Calculated properties

scandium indium oxide (Sc4In2O9) in P-3c1, (01-13) slab | r²SCAN | E_surf 1.5 J m⁻²